Simulation summary

Crystal; Symmetry; Case; Functional; Wire-grid extinction ratio at 193 nm [dB]; Wire-grid transmittance at 193 nm [%]
crednerite (MnCuO2); -; gap: G0W0, wavelength: 193, period: 100, width: 30, height: 150; Meep, on r²SCAN+U with the gap of VASP's G0W0@r²SCAN; 21.8; 27
beta-silicon nitride; #176; -; Meep, on r²SCAN with the gap of HSE06; 0.7; 94
alpha-gadolinium pyrosilicate; -; -; Meep, on r²SCAN with the gap of HSE06; 0.0; 96
intermetallic YAgGa; #12; -; Meep, on r²SCAN; 14.6; 28
Ba4Ga2O7; P21/c; -; Meep, on r²SCAN with the gap of HSE06; 13.5; 42
YGeH; #63; -; Meep, on r²SCAN; 17.0; 30
MgV4O9 (magnesium vanadium oxide); #85; -; Meep, on r²SCAN+U with the gap of HSE06; 9.9; 33
Ni3Zn; Pm-3m; -; Meep, on r²SCAN; 13.3; 26